Relaxed structures from a DFT study of the etch step (*N)Si(OH)3 + H2O(g) + H2O(g) → *NH + H2O(g) + Si(OH)4(g) (H2O breaking the last Si-N back bond, with a second H2O as the proton's relay; once the site has reacted with 2 H2O) on amorphous Si3N4 with 4.3 NH2 and 4.3 NH per nm²

They can include metastable forms, forms that only their symmetry keeps from distorting, and reference structures, such as a clean host or a free molecule. Many lattices were held, and may come from another functional. Learned potentials proposed many of the starting structures, and made any amorphous part.

A slab (35 H, 45 N, 5 O and 31 Si atoms), relaxed in r2SCAN+rVV10 with the first 39 atoms held:
116
Lattice="10.7284 0 0 0.5929 10.8538 0 0 0 25" pbc="T T F"
H 2.188 4.547 6
H 5.754 2.33 6.18
H 10.494 4.261 6.169
H 3.997 7.335 6.398
H 6.981 8.052 6.418
H 3.483 2.948 6.589
H 6.258 10.457 6.727
H 5.228 4.859 6.786
Si 1.007 4.577 6.898
H 1.956 8.568 7.009
H 10.335 1.802 7.179
N 3.734 6.919 7.282
Si 5.192 1.868 7.478
N 3.711 2.662 7.536
N 8.811 6.255 7.483
H 2.967 10.382 7.474
N 5.474 0.144 7.553
H 8.732 0.884 7.606
H 11.187 8.916 7.608
N 0.959 6.191 7.706
Si 7.428 7.49 7.714
N 8.138 0.096 7.828
Si 4.791 5.75 7.882
Si 2.231 7.385 7.867
N 10.335 8.554 8.019
N 1.193 3.546 8.275
Si 10.277 6.88 8.401
N 3.258 10.443 8.433
Si 10.619 2.415 8.501
N 6.178 6.616 8.522
Si 6.697 0.455 8.707
N 6.376 2.136 8.839
Si 2.889 3.427 8.774
Si 9.291 9.658 8.783
Si 8.696 4.95 8.914
N 7.897 8.588 8.904
N 9.094 3.269 8.985
N 3.942 4.813 9.137
N 2.371 7.853 9.543
N 0.521 1.103 9.53
Si 2.248 0.804 9.629
Si 3.482 9.256 9.618
Si 7.498 3.021 9.835
N 9.806 5.963 9.783
N 7.275 4.731 9.898
N 4.977 8.621 9.989
Si 6.64 8.909 10.04
N 2.947 2.326 10.126
Si 6.432 6.191 10.213
N 7.099 10.526 10.343
N 9.646 10.484 10.324
Si 3.875 5.121 10.805
N 3.396 10.545 10.802
Si 10.532 0.233 10.883
N 2.238 5.433 11.051
Si 1.926 7.114 11.054
N 7.045 7.58 11.099
H 0.395 3.688 11.22
N 5.027 6.261 11.239
N 7.724 2.402 11.444
Si 10.051 5.723 11.45
Si 8.418 10.315 11.517
Si 4.709 7.921 11.596
N 10.309 4.038 11.719
N 11.09 7.064 11.74
N 0.962 9.668 11.655
Si 3.506 2.49 11.812
N 4.444 3.861 11.767
H 1.982 5.155 12.011
N 3.042 7.95 12.137
N 4.686 1.269 12.213
N 10.513 1.358 12.21
Si 4.371 10.678 12.223
Si 9.354 2.7 12.268
Si 10.626 8.55 12.449
N 8.951 8.855 12.407
Si 6.391 1.727 12.523
N 8.766 6.028 12.55
H 4.922 4.195 12.59
Si 7.92 7.491 12.555
N 5.274 9.264 12.555
N 7.354 0.363 12.896
Si 2.153 9.279 12.855
N 2.284 2.59 13.101
H 8.523 5.283 13.194
Si 1.201 1.24 13.31
N 2.966 10.728 13.336
H 5.768 9.101 13.429
O 2.193 5.273 13.742
H 7.843 10.657 13.732
H 2.971 5.838 13.758
N 6.18 2.667 13.947
N 8.98 3.088 13.914
N 0.877 8.724 13.908
N 6.997 7.606 14.021
H 5.285 3.106 14.138
H 6.928 3.302 14.203
H 6.372 6.838 14.24
H 8.519 2.36 14.448
H 9.807 3.399 14.423
Si 2.367 3.743 14.477
H 1.014 7.923 14.516
H 3.894 0.242 14.806
H 7.546 7.816 14.846
N 0.551 1.048 14.932
H 0.52 4.778 14.873
H 5.146 1.162 14.963
O 3.936 4.166 14.971
H 0.431 0.051 15.107
H 10.393 1.509 15.094
O 0.832 3.911 15.158
O 4.474 0.663 15.468
H 1.68 1.796 15.725
H 3.297 1.788 15.763
O 2.514 2.402 15.85
H 4.192 3.777 15.812

A slab (35 H, 45 N, 5 O and 31 Si atoms), relaxed in r2SCAN+rVV10 with the first 39 atoms held:
116
Lattice="10.7284 0 0 0.5929 10.8538 0 0 0 25" pbc="T T F"
H 2.188 4.547 6
H 5.754 2.33 6.18
H 10.494 4.261 6.169
H 3.997 7.335 6.398
H 6.981 8.052 6.418
H 3.483 2.948 6.589
H 6.258 10.457 6.727
H 5.228 4.859 6.786
Si 1.007 4.577 6.898
H 1.956 8.568 7.009
H 10.335 1.802 7.179
N 3.734 6.919 7.282
Si 5.192 1.868 7.478
N 3.711 2.662 7.536
N 8.811 6.255 7.483
H 2.967 10.382 7.474
N 5.474 0.144 7.553
H 8.732 0.884 7.606
H 11.187 8.916 7.608
N 0.959 6.191 7.706
Si 7.428 7.49 7.714
N 8.138 0.096 7.828
Si 4.791 5.75 7.882
Si 2.231 7.385 7.867
N 10.335 8.554 8.019
N 1.193 3.546 8.275
Si 10.277 6.88 8.401
N 3.258 10.443 8.433
Si 10.619 2.415 8.501
N 6.178 6.616 8.522
Si 6.697 0.455 8.707
N 6.376 2.136 8.839
Si 2.889 3.427 8.774
Si 9.291 9.658 8.783
Si 8.696 4.95 8.914
N 7.897 8.588 8.904
N 9.094 3.269 8.985
N 3.942 4.813 9.137
N 2.371 7.853 9.543
Si 2.234 0.787 9.631
N 0.518 1.119 9.551
Si 3.484 9.255 9.623
Si 7.494 3.024 9.842
N 9.809 5.96 9.775
N 7.276 4.734 9.894
N 4.978 8.622 9.993
Si 6.64 8.91 10.04
N 2.953 2.311 10.104
Si 6.44 6.196 10.217
N 7.114 10.52 10.337
N 9.659 10.493 10.329
Si 3.911 5.11 10.813
N 3.388 10.541 10.808
Si 10.531 0.261 10.923
H 0.356 3.697 11.132
N 2.28 5.431 11.111
Si 1.94 7.118 11.061
N 7.05 7.584 11.099
N 5.036 6.267 11.244
Si 10.045 5.743 11.439
N 7.718 2.416 11.453
Si 8.429 10.278 11.512
Si 4.71 7.923 11.605
Si 3.631 2.446 11.699
N 4.53 3.835 11.726
N 10.331 4.055 11.714
N 11.099 7.067 11.718
N 0.951 9.692 11.69
N 4.733 1.214 12.139
H 2.006 5.19 12.067
N 3.041 7.968 12.135
N 10.548 1.419 12.249
Si 4.366 10.659 12.24
Si 9.333 2.738 12.305
N 8.967 8.829 12.399
Si 6.427 1.691 12.524
N 8.763 6.017 12.535
Si 10.637 8.54 12.46
Si 7.925 7.479 12.559
N 5.267 9.249 12.573
H 4.739 4.15 12.673
N 7.343 0.302 12.873
Si 2.144 9.287 12.88
N 2.499 2.524 13.186
H 8.558 5.256 13.182
Si 1.186 1.256 13.398
H 5.802 9.103 13.425
N 2.956 10.737 13.351
H 0.318 4.231 13.583
H 3.203 2.074 13.808
H 8.029 10.725 13.779
N 8.858 3.208 13.868
H 2.933 6.14 13.892
N 0.885 8.681 13.916
N 6.241 2.564 13.992
H 6.211 3.572 13.975
O 2.112 5.645 13.992
N 7.007 7.593 14.026
H 6.395 6.815 14.246
H 8.023 2.805 14.288
O 0.649 3.826 14.404
H 5.449 2.209 14.525
H 9.59 3.426 14.532
Si 2.322 4.068 14.515
O 4.035 4.29 14.528
H 1.032 7.849 14.48
H 7.571 7.793 14.844
N 0.627 1.118 15.016
H 3.405 0.471 15.14
H 10.463 1.566 15.19
H 0.563 0.141 15.29
H 4.406 3.926 15.336
O 3.993 1.162 15.488
H 3.398 1.791 15.941
O 2.391 3.389 16.048
H 1.548 2.976 16.271

A slab (35 H, 45 N, 5 O and 31 Si atoms), relaxed in r2SCAN+rVV10 with the first 39 atoms held:
116
Lattice="10.7284 0 0 0.5929 10.8538 0 0 0 25" pbc="T T F"
H 2.188 4.547 6
H 5.754 2.33 6.18
H 10.494 4.261 6.169
H 3.997 7.335 6.398
H 6.981 8.052 6.418
H 3.483 2.948 6.589
H 6.258 10.457 6.727
H 5.228 4.859 6.786
Si 1.007 4.577 6.898
H 1.956 8.568 7.009
H 10.335 1.802 7.179
N 3.734 6.919 7.282
Si 5.192 1.868 7.478
N 3.711 2.662 7.536
N 8.811 6.255 7.483
H 2.967 10.382 7.474
N 5.474 0.144 7.553
H 8.732 0.884 7.606
H 11.187 8.916 7.608
N 0.959 6.191 7.706
Si 7.428 7.49 7.714
N 8.138 0.096 7.828
Si 4.791 5.75 7.882
Si 2.231 7.385 7.867
N 10.335 8.554 8.019
N 1.193 3.546 8.275
Si 10.277 6.88 8.401
N 3.258 10.443 8.433
Si 10.619 2.415 8.501
N 6.178 6.616 8.522
Si 6.697 0.455 8.707
N 6.376 2.136 8.839
Si 2.889 3.427 8.774
Si 9.291 9.658 8.783
Si 8.696 4.95 8.914
N 7.897 8.588 8.904
N 9.094 3.269 8.985
N 3.942 4.813 9.137
N 2.371 7.853 9.543
N 0.518 1.118 9.549
Si 2.233 0.788 9.63
Si 3.483 9.256 9.622
Si 7.494 3.024 9.842
N 9.807 5.961 9.776
N 7.276 4.734 9.895
N 4.977 8.623 9.991
Si 6.639 8.911 10.039
N 2.95 2.312 10.104
Si 6.439 6.197 10.217
N 7.114 10.521 10.336
N 9.658 10.494 10.328
Si 3.91 5.111 10.812
N 3.386 10.541 10.808
Si 10.531 0.26 10.921
H 0.353 3.701 11.133
N 2.279 5.432 11.111
Si 1.939 7.119 11.061
N 7.048 7.586 11.1
N 5.034 6.268 11.244
Si 10.043 5.744 11.441
N 7.718 2.415 11.453
Si 8.429 10.278 11.512
Si 4.711 7.925 11.603
Si 3.629 2.448 11.698
N 4.53 3.836 11.725
N 10.327 4.057 11.716
N 11.099 7.067 11.72
N 0.952 9.692 11.689
N 4.731 1.215 12.138
H 2.003 5.19 12.065
N 3.041 7.97 12.134
N 10.549 1.42 12.246
Si 4.364 10.661 12.239
Si 9.333 2.736 12.306
N 8.968 8.829 12.397
Si 6.426 1.691 12.522
N 8.762 6.021 12.54
Si 10.638 8.541 12.46
Si 7.923 7.483 12.56
N 5.264 9.251 12.573
H 4.734 4.152 12.674
N 7.34 0.302 12.873
Si 2.144 9.288 12.881
N 2.497 2.526 13.182
H 8.552 5.259 13.184
Si 1.185 1.257 13.396
H 5.821 9.116 13.413
N 2.956 10.739 13.351
H 0.316 4.236 13.581
H 3.202 2.078 13.805
H 8.024 10.723 13.779
N 8.862 3.192 13.872
H 2.932 6.145 13.89
N 0.885 8.683 13.916
N 6.239 2.569 13.987
H 6.211 3.577 13.965
O 2.111 5.65 13.994
N 7 7.608 14.023
H 6.322 6.877 14.215
H 8.021 2.8 14.289
O 0.648 3.832 14.402
H 5.448 2.216 14.522
H 9.59 3.421 14.535
Si 2.32 4.072 14.514
O 4.032 4.296 14.525
H 1.031 7.853 14.482
H 7.565 7.742 14.853
N 0.623 1.124 15.014
H 3.409 0.471 15.132
H 10.455 1.568 15.18
H 0.563 0.149 15.293
H 4.409 3.91 15.32
O 3.998 1.159 15.486
H 3.402 1.787 15.939
O 2.39 3.382 16.042
H 1.548 2.958 16.254

A slab (35 H, 45 N, 5 O and 31 Si atoms), relaxed in r2SCAN+rVV10 with the first 39 atoms held:
116
Lattice="10.7284 0 0 0.5929 10.8538 0 0 0 25" pbc="T T F"
H 2.188 4.547 6
H 5.754 2.33 6.18
H 10.494 4.261 6.169
H 3.997 7.335 6.398
H 6.981 8.052 6.418
H 3.483 2.948 6.589
H 6.258 10.457 6.727
H 5.228 4.859 6.786
Si 1.007 4.577 6.898
H 1.956 8.568 7.009
H 10.335 1.802 7.179
N 3.734 6.919 7.282
Si 5.192 1.868 7.478
N 3.711 2.662 7.536
N 8.811 6.255 7.483
H 2.967 10.382 7.474
N 5.474 0.144 7.553
H 8.732 0.884 7.606
H 11.187 8.916 7.608
N 0.959 6.191 7.706
Si 7.428 7.49 7.714
N 8.138 0.096 7.828
Si 4.791 5.75 7.882
Si 2.231 7.385 7.867
N 10.335 8.554 8.019
N 1.193 3.546 8.275
Si 10.277 6.88 8.401
N 3.258 10.443 8.433
Si 10.619 2.415 8.501
N 6.178 6.616 8.522
Si 6.697 0.455 8.707
N 6.376 2.136 8.839
Si 2.889 3.427 8.774
Si 9.291 9.658 8.783
Si 8.696 4.95 8.914
N 7.897 8.588 8.904
N 9.094 3.269 8.985
N 3.942 4.813 9.137
N 2.371 7.853 9.543
N 0.52 1.112 9.547
Si 2.242 0.79 9.627
Si 3.483 9.263 9.627
Si 7.499 3.021 9.845
N 9.808 5.964 9.781
N 7.277 4.733 9.899
N 4.977 8.629 9.987
Si 6.64 8.918 10.037
N 2.979 2.295 10.067
Si 6.432 6.193 10.211
N 7.101 10.529 10.343
N 9.643 10.486 10.326
Si 3.905 5.108 10.816
N 3.403 10.553 10.818
Si 10.526 0.226 10.894
H 0.368 3.693 11.117
N 2.277 5.438 11.118
Si 1.931 7.121 11.065
N 7.024 7.591 11.103
N 5.028 6.267 11.23
Si 10.046 5.724 11.448
N 7.744 2.406 11.457
Si 8.414 10.319 11.523
Si 4.732 7.929 11.594
N 0.957 9.649 11.646
Si 3.588 2.439 11.689
N 4.503 3.82 11.699
N 10.332 4.036 11.692
N 11.098 7.051 11.748
H 1.944 5.08 12.01
N 4.72 1.249 12.231
N 10.502 1.341 12.236
N 3.043 7.954 12.154
Si 9.372 2.709 12.271
Si 4.359 10.678 12.28
Si 10.613 8.54 12.449
N 8.941 8.845 12.395
H 5.003 4.073 12.543
N 8.762 6.031 12.538
Si 6.416 1.743 12.558
Si 7.902 7.488 12.559
N 5.267 9.259 12.577
N 7.373 0.368 12.91
N 2.291 2.546 12.881
Si 2.131 9.287 12.875
H 8.501 5.279 13.165
Si 1.219 1.245 13.293
H 5.775 9.102 13.444
N 2.935 10.718 13.362
H 3.411 6.786 13.584
H 2.833 2.739 13.737
H 1.443 4.167 13.675
H 7.872 10.659 13.746
N 6.214 2.824 13.86
N 9.049 3.221 13.891
N 0.847 8.731 13.907
H 6.877 3.559 14.046
N 6.964 7.573 14.012
H 6.171 6.947 14.131
O 3.809 6.178 14.248
H 9.783 3.766 14.33
O 1.401 4.891 14.333
H 5.342 2.95 14.359
H 8.534 2.653 14.549
H 0.949 7.99 14.591
H 7.509 7.569 14.866
N 0.687 1.341 14.954
H 10.54 1.847 15.055
Si 2.826 5.203 15.09
H 0.512 0.387 15.268
O 3.679 3.824 15.299
H 3.305 3.206 15.985
H 1.761 1.863 16.211
O 2.447 5.956 16.488
O 2.369 2.23 16.921
H 1.846 5.486 17.072
H 2.804 1.469 17.316

A slab (35 H, 45 N, 5 O and 31 Si atoms), relaxed in r2SCAN+rVV10 with the first 39 atoms held:
116
Lattice="10.7284 0 0 0.5929 10.8538 0 0 0 25" pbc="T T F"
H 2.188 4.547 6
H 5.754 2.33 6.18
H 10.494 4.261 6.169
H 3.997 7.335 6.398
H 6.981 8.052 6.418
H 3.483 2.948 6.589
H 6.258 10.457 6.727
H 5.228 4.859 6.786
Si 1.007 4.577 6.898
H 1.956 8.568 7.009
H 10.335 1.802 7.179
N 3.734 6.919 7.282
Si 5.192 1.868 7.478
N 3.711 2.662 7.536
N 8.811 6.255 7.483
H 2.967 10.382 7.474
N 5.474 0.144 7.553
H 8.732 0.884 7.606
H 11.187 8.916 7.608
N 0.959 6.191 7.706
Si 7.428 7.49 7.714
N 8.138 0.096 7.828
Si 4.791 5.75 7.882
Si 2.231 7.385 7.867
N 10.335 8.554 8.019
N 1.193 3.546 8.275
Si 10.277 6.88 8.401
N 3.258 10.443 8.433
Si 10.619 2.415 8.501
N 6.178 6.616 8.522
Si 6.697 0.455 8.707
N 6.376 2.136 8.839
Si 2.889 3.427 8.774
Si 9.291 9.658 8.783
Si 8.696 4.95 8.914
N 7.897 8.588 8.904
N 9.094 3.269 8.985
N 3.942 4.813 9.137
N 2.371 7.853 9.543
N 0.524 1.111 9.532
Si 2.249 0.793 9.627
Si 3.487 9.261 9.622
Si 7.49 3.026 9.846
N 9.81 5.961 9.783
N 7.28 4.738 9.899
N 4.979 8.618 9.983
Si 6.639 8.916 10.037
N 2.972 2.301 10.084
Si 6.434 6.198 10.217
N 7.098 10.529 10.337
N 9.638 10.507 10.316
Si 3.926 5.094 10.814
N 3.415 10.548 10.807
Si 10.525 0.244 10.879
N 2.301 5.438 11.143
Si 1.946 7.124 11.073
N 7.031 7.593 11.105
H 0.395 3.721 11.197
N 5.033 6.265 11.249
Si 10.038 5.753 11.448
N 7.739 2.424 11.46
Si 8.415 10.324 11.512
N 4.584 3.786 11.633
Si 4.725 7.93 11.594
N 0.961 9.66 11.606
Si 3.594 2.453 11.72
N 10.356 4.07 11.77
N 11.109 7.056 11.758
H 2.01 5.128 12.066
N 4.724 1.241 12.216
N 10.513 1.371 12.211
N 3.044 7.978 12.152
Si 9.354 2.709 12.284
Si 4.375 10.677 12.262
Si 10.623 8.563 12.436
N 8.953 8.854 12.372
H 4.915 4.105 12.538
N 8.757 6.044 12.545
Si 6.408 1.741 12.551
Si 7.907 7.507 12.563
N 5.271 9.257 12.572
Si 2.128 9.329 12.845
N 7.368 0.367 12.895
N 2.335 2.588 12.961
H 8.533 5.298 13.197
Si 1.229 1.264 13.287
N 2.948 10.754 13.324
H 0.539 4.489 13.375
H 5.8 9.116 13.43
H 7.884 10.671 13.74
N 6.22 2.756 13.914
N 8.995 3.171 13.905
N 0.848 8.793 13.879
H 6.75 3.609 14.011
H 3.465 7.394 13.972
N 7.008 7.649 14.031
O 3.764 4.626 14.133
O 1.053 4.609 14.213
H 6.204 7.061 14.225
H 5.31 2.851 14.341
Si 2.448 3.705 14.284
H 8.355 2.623 14.466
H 9.775 3.507 14.458
H 3.798 5.554 14.501
H 0.905 8.151 14.66
N 0.59 1.286 14.903
H 10.313 1.398 14.947
O 3.771 7.116 14.861
H 7.564 7.723 14.874
H 0.836 0.421 15.374
H 1.071 5.892 15.378
H 2.953 7.082 15.403
H 1.79 2.398 15.85
O 2.52 3.046 15.768
O 1.303 6.619 16.001
H 1.277 6.225 16.878

A slab (35 H, 45 N, 5 O and 31 Si atoms), relaxed in r2SCAN+rVV10 with the first 39 atoms held:
116
Lattice="10.7284 0 0 0.5929 10.8538 0 0 0 25" pbc="T T F"
H 2.188 4.547 6
H 5.754 2.33 6.18
H 10.494 4.261 6.169
H 3.997 7.335 6.398
H 6.981 8.052 6.418
H 3.483 2.948 6.589
H 6.258 10.457 6.727
H 5.228 4.859 6.786
Si 1.007 4.577 6.898
H 1.956 8.568 7.009
H 10.335 1.802 7.179
N 3.734 6.919 7.282
Si 5.192 1.868 7.478
N 3.711 2.662 7.536
N 8.811 6.255 7.483
H 2.967 10.382 7.474
N 5.474 0.144 7.553
H 8.732 0.884 7.606
H 11.187 8.916 7.608
N 0.959 6.191 7.706
Si 7.428 7.49 7.714
N 8.138 0.096 7.828
Si 4.791 5.75 7.882
Si 2.231 7.385 7.867
N 10.335 8.554 8.019
N 1.193 3.546 8.275
Si 10.277 6.88 8.401
N 3.258 10.443 8.433
Si 10.619 2.415 8.501
N 6.178 6.616 8.522
Si 6.697 0.455 8.707
N 6.376 2.136 8.839
Si 2.889 3.427 8.774
Si 9.291 9.658 8.783
Si 8.696 4.95 8.914
N 7.897 8.588 8.904
N 9.094 3.269 8.985
N 3.942 4.813 9.137
N 2.371 7.853 9.543
N 0.521 1.112 9.531
Si 2.243 0.796 9.623
Si 3.481 9.263 9.632
Si 7.49 3.027 9.843
N 9.812 5.96 9.782
N 7.278 4.738 9.895
N 4.979 8.648 10.039
Si 6.646 8.909 10.038
N 2.971 2.301 10.083
Si 6.431 6.198 10.219
N 7.096 10.525 10.34
N 9.636 10.51 10.315
Si 3.92 5.094 10.813
N 3.393 10.554 10.81
Si 10.524 0.243 10.88
N 2.293 5.436 11.139
Si 1.94 7.123 11.077
N 7.033 7.589 11.096
H 0.389 3.722 11.192
N 5.026 6.264 11.236
Si 10.029 5.754 11.449
N 7.736 2.425 11.457
Si 8.413 10.323 11.511
N 4.579 3.787 11.638
Si 4.728 7.916 11.628
N 0.952 9.654 11.606
Si 3.595 2.449 11.717
N 10.352 4.068 11.769
N 11.099 7.057 11.762
H 2.001 5.123 12.061
N 4.725 1.227 12.196
N 10.518 1.371 12.213
N 3.036 7.969 12.167
Si 9.352 2.706 12.283
Si 4.367 10.671 12.251
Si 10.602 8.564 12.439
N 8.928 8.85 12.364
Si 6.407 1.738 12.544
H 4.902 4.117 12.542
N 8.741 6.029 12.538
Si 7.887 7.493 12.573
N 5.268 9.239 12.657
N 7.383 0.378 12.893
Si 2.112 9.322 12.851
N 2.342 2.58 12.966
H 8.52 5.261 13.166
Si 1.233 1.259 13.29
N 2.95 10.741 13.331
H 0.524 4.462 13.362
H 5.141 9.039 13.647
H 7.88 10.674 13.731
N 6.204 2.747 13.912
N 8.984 3.172 13.901
N 0.824 8.803 13.88
H 6.709 3.616 13.995
H 3.317 7.344 14.011
N 6.981 7.398 14.024
O 3.738 4.657 14.126
O 1.027 4.581 14.208
H 5.29 2.83 14.333
Si 2.44 3.709 14.283
H 8.335 2.628 14.456
H 9.763 3.502 14.46
H 3.759 5.559 14.548
H 6.682 8.209 14.539
H 7.231 6.662 14.668
H 0.856 8.173 14.673
N 0.595 1.283 14.907
O 3.586 7.149 14.933
H 10.318 1.399 14.95
H 0.835 0.416 15.377
H 0.917 5.863 15.365
H 2.742 7.088 15.428
O 2.527 3.052 15.766
H 1.802 2.399 15.854
O 1.069 6.615 15.981
H 0.999 6.247 16.867

A slab (35 H, 45 N, 5 O and 31 Si atoms), relaxed in r2SCAN+rVV10 with the first 39 atoms held:
116
Lattice="10.7284 0 0 0.5929 10.8538 0 0 0 25" pbc="T T F"
H 2.188 4.547 6
H 5.754 2.33 6.18
H 10.494 4.261 6.169
H 3.997 7.335 6.398
H 6.981 8.052 6.418
H 3.483 2.948 6.589
H 6.258 10.457 6.727
H 5.228 4.859 6.786
Si 1.007 4.577 6.898
H 1.956 8.568 7.009
H 10.335 1.802 7.179
N 3.734 6.919 7.282
Si 5.192 1.868 7.478
N 3.711 2.662 7.536
N 8.811 6.255 7.483
H 2.967 10.382 7.474
N 5.474 0.144 7.553
H 8.732 0.884 7.606
H 11.187 8.916 7.608
N 0.959 6.191 7.706
Si 7.428 7.49 7.714
N 8.138 0.096 7.828
Si 4.791 5.75 7.882
Si 2.231 7.385 7.867
N 10.335 8.554 8.019
N 1.193 3.546 8.275
Si 10.277 6.88 8.401
N 3.258 10.443 8.433
Si 10.619 2.415 8.501
N 6.178 6.616 8.522
Si 6.697 0.455 8.707
N 6.376 2.136 8.839
Si 2.889 3.427 8.774
Si 9.291 9.658 8.783
Si 8.696 4.95 8.914
N 7.897 8.588 8.904
N 9.094 3.269 8.985
N 3.942 4.813 9.137
N 2.371 7.853 9.543
N 0.525 1.113 9.534
Si 2.248 0.793 9.628
Si 3.488 9.261 9.621
Si 7.492 3.024 9.843
N 9.811 5.959 9.785
N 7.279 4.737 9.899
N 4.979 8.617 9.983
Si 6.64 8.916 10.038
N 2.971 2.303 10.087
Si 6.434 6.197 10.217
N 7.099 10.528 10.338
N 9.64 10.507 10.315
Si 3.925 5.1 10.811
N 3.418 10.548 10.804
Si 10.527 0.242 10.881
N 2.302 5.441 11.145
Si 1.945 7.128 11.077
N 7.033 7.591 11.104
H 0.399 3.713 11.212
N 5.032 6.268 11.25
N 7.741 2.413 11.45
Si 10.039 5.745 11.453
Si 8.418 10.324 11.51
N 4.59 3.791 11.624
Si 4.724 7.934 11.595
N 0.964 9.653 11.598
Si 3.604 2.456 11.716
N 10.359 4.063 11.782
N 11.109 7.05 11.765
H 1.988 5.111 12.052
N 4.728 1.243 12.211
N 10.515 1.36 12.22
N 3.043 7.984 12.158
Si 9.351 2.703 12.288
Si 4.372 10.681 12.261
Si 10.624 8.562 12.434
N 8.953 8.852 12.369
Si 6.413 1.737 12.542
H 4.949 4.114 12.515
N 8.755 6.037 12.547
Si 7.911 7.503 12.56
N 5.273 9.262 12.571
Si 2.125 9.344 12.849
N 7.372 0.365 12.897
N 2.354 2.597 12.969
H 8.553 5.299 13.216
Si 1.226 1.287 13.302
N 2.947 10.769 13.319
H 5.804 9.122 13.427
H 0.539 4.498 13.501
H 7.866 10.658 13.732
N 6.214 2.754 13.907
N 8.964 3.164 13.906
H 3.452 7.381 13.934
N 0.842 8.806 13.876
H 6.811 3.559 14.031
N 7.012 7.651 14.031
H 5.277 2.971 14.211
O 3.822 4.59 14.18
H 6.204 7.066 14.217
Si 2.474 3.697 14.288
O 1.123 4.642 14.281
H 8.349 2.535 14.411
H 9.814 3.238 14.463
H 3.827 5.552 14.474
H 0.897 8.189 14.676
N 0.506 1.483 14.84
O 3.772 7.083 14.815
H 10.369 0.97 14.94
H 7.575 7.701 14.87
H 1.107 5.917 15.446
H 2.974 7.081 15.387
H 1.096 1.369 15.652
O 2.558 2.993 15.778
O 1.341 6.658 16.051
H 3.442 3.048 16.151
H 1.237 6.31 16.941

A slab (35 H, 45 N, 5 O and 31 Si atoms), relaxed in r2SCAN+rVV10 with the first 39 atoms held:
116
Lattice="10.7284 0 0 0.5929 10.8538 0 0 0 25" pbc="T T F"
H 2.188 4.547 6
H 5.754 2.33 6.18
H 10.494 4.261 6.169
H 3.997 7.335 6.398
H 6.981 8.052 6.418
H 3.483 2.948 6.589
H 6.258 10.457 6.727
H 5.228 4.859 6.786
Si 1.007 4.577 6.898
H 1.956 8.568 7.009
H 10.335 1.802 7.179
N 3.734 6.919 7.282
Si 5.192 1.868 7.478
N 3.711 2.662 7.536
N 8.811 6.255 7.483
H 2.967 10.382 7.474
N 5.474 0.144 7.553
H 8.732 0.884 7.606
H 11.187 8.916 7.608
N 0.959 6.191 7.706
Si 7.428 7.49 7.714
N 8.138 0.096 7.828
Si 4.791 5.75 7.882
Si 2.231 7.385 7.867
N 10.335 8.554 8.019
N 1.193 3.546 8.275
Si 10.277 6.88 8.401
N 3.258 10.443 8.433
Si 10.619 2.415 8.501
N 6.178 6.616 8.522
Si 6.697 0.455 8.707
N 6.376 2.136 8.839
Si 2.889 3.427 8.774
Si 9.291 9.658 8.783
Si 8.696 4.95 8.914
N 7.897 8.588 8.904
N 9.094 3.269 8.985
N 3.942 4.813 9.137
N 2.371 7.853 9.543
N 0.513 1.105 9.536
Si 2.237 0.799 9.62
Si 3.485 9.258 9.628
Si 7.502 3.02 9.836
N 9.805 5.968 9.784
N 7.273 4.728 9.893
N 4.982 8.635 10.023
Si 6.648 8.905 10.043
N 2.951 2.311 10.099
Si 6.44 6.194 10.214
N 7.096 10.525 10.347
N 9.639 10.487 10.328
Si 3.891 5.123 10.809
N 3.396 10.557 10.802
Si 10.525 0.23 10.891
N 2.254 5.438 11.088
Si 1.928 7.123 11.069
N 7.064 7.576 11.085
H 0.395 3.698 11.179
N 5.036 6.262 11.239
N 7.74 2.402 11.446
Si 10.038 5.724 11.451
Si 8.411 10.319 11.524
Si 4.72 7.917 11.622
N 0.955 9.654 11.644
N 4.431 3.852 11.749
N 10.321 4.039 11.702
Si 3.535 2.463 11.752
N 11.091 7.053 11.768
H 1.982 5.134 12.022
N 3.046 7.963 12.138
N 4.706 1.266 12.213
N 10.511 1.344 12.23
Si 4.382 10.677 12.219
Si 9.37 2.704 12.27
H 5.166 3.99 12.435
N 8.93 8.854 12.409
Si 6.411 1.742 12.533
N 8.735 6.007 12.532
Si 10.609 8.551 12.458
Si 7.899 7.478 12.569
N 5.299 9.26 12.584
N 7.367 0.377 12.912
Si 2.145 9.28 12.851
N 2.266 2.589 12.999
H 8.575 5.279 13.221
Si 1.211 1.236 13.322
N 2.971 10.72 13.33
H 5.407 9.121 13.583
H 3.805 5.419 13.662
H 7.822 10.655 13.732
N 6.183 2.871 13.794
N 9.025 3.158 13.908
N 0.862 8.754 13.908
O 2.917 5.205 13.961
N 6.965 7.435 14.021
H 6.954 3.433 14.123
Si 2.524 3.666 14.335
H 5.368 2.879 14.4
H 9.858 3.541 14.353
H 8.616 2.444 14.499
H 7.041 6.594 14.577
H 0.986 7.991 14.562
H 6.947 8.235 14.637
H 4.224 10.71 14.844
N 0.657 1.081 14.968
H 0.323 0.12 15.072
O 1.048 3.844 15.054
H 4.848 0.684 15.245
H 10.639 1.709 15.24
O 3.642 3.11 15.38
O 5.042 10.67 15.388
H 1.078 4.376 15.855
H 3.302 2.46 16.069
H 1.856 1.183 16.327
H 3.184 0.603 16.871
O 2.576 1.349 16.993
